{"compound": "clean RuAl(110)", "system": "surface Ru atom (bonded to H, 6 Al and 4 Ru; level with the adsorbate-free surface's top heavy atom; one of 2 alike) beside reacted Ru(EtCp)2 (split into C14H17Ru (on Al and Ru) and H (on Ru)), coverage 1.00 per nm²", "method": "PBEsol ΔSCF on r²SCAN+rVV10 geometries", "remark": "its lab check passed, but had no case like this; other products may be lower", "Ru 3d5/2 BE shift from the substrate signal [eV]": -0.07}